Calculated properties

crystal  space group  theory  bulk modulus [GPa]
Mg₃Ni₃Al₂  P4/mmm  DFT-r2SCAN  83
CaYZn₁₇  R3m  DFT-r2SCAN  88